As2Se3 (C2/m), sodium atom occupying an arsenic lattice site (6-fold site), 1 in 12 | r²SCAN+rVV10 | lattice parameter a 13.60 Å | cell length b 3.690 Å | lattice constant c 9.653 Å | mean distance between the dopant and its 6 nearest neighbours 2.839 Å | lattice volume change on a per-atom basis -0.521 %